| crystal | system | functional | C-Mo-N angle [degrees] | MeCp-Mo-N angle [degrees] |
|---|---|---|---|---|
| gaseous Mo(MeCp)(CO)2(NO)⁻ | doublet, anion of: dicarbonyl(methylcyclopentadienyl)(nitrosyl)molybdenum | ωB97X-D3(BJ) | 96 | 122 |